Computed values

| Crystal | Space group | Functional | Result |
|---|---|---|---|
| Sr2Rh12As7 | P-6 | r2SCAN meta-GGA | heat of formation -0.68 eV per atom |
| La5AlTe4 | No. 87 | r2SCAN meta-GGA | magnetic moment per atom 0.00 Bohr magnetons per atom |